Compound & Symmetry & Theory & Result \\
\hline
orthorhombic intermetallic Sc$_6$Rh$_2$Sn & Immm & r²SCAN & reflectance (λ = 450 nm) 46 %; reflectance (λ = 550 nm) 48 %; reflectance (λ = 633 nm) 54 %; reflectance (λ = 650 nm) 54 % \\
Mg14FeCrO16 & Pmmm & r2SCAN+U shifted to the HSE06 gap & long-wavelength index of refraction 1.73; optical dielectric constant 3.00; refractive index at 589 nm 1.75; birefringence Δn at long wavelengths 0.015; Δn at 589 nm 0.022; direct absorption edge (α = 1 μm⁻¹) 3.09 eV \\
rhombohedral Bi1 O3 Sb1 & R-3 & HSE06 & calculated direct band gap 3.55 eV; calculated E$_g$ (with SOC) 2.82 eV; calculated lowest direct bandgap including spin-orbit interaction 3.31 eV \\
orthorhombic intermetallic Y$_2$Pt & Pnma & r²SCAN & plasma energy ħω_p 2.45 eV; square root of the mean-square Fermi velocity 2.50 ×10⁵ m/s; ρλ 22.0 ×10⁻¹⁶ Ω m²; ω$_p$,min 1.77 eV; maximum plasma frequency 2.98 eV; ρλ along the most favorable axis 15.0 ×10⁻¹⁶ Ω m² \\
cubic lithium scandium palladium germanide (LiScPdGe) & F-43m & r2SCAN with spin–orbit coupling & valence-band spin splitting 7 meV; conduction band spin-splitting energy 0.00 meV \\
monoclinic sodium silver chloride (Na$_5$AgCl$_6$) & C2/m & r²SCAN & valence-band separation E$_{v1}$ − E$_{v2}$ 0.01 eV \\
orthorhombic intermetallic CuAg$_2$Zn & Imm2 & r²SCAN & Re(ε) at 633 nm -19; ε″(633 nm) 3.5 \\
Ba2Pd3ZnSn4 & P-4m2 & r²SCAN & DOS at E$_F$ with SOC 0.47 per eV per atom \\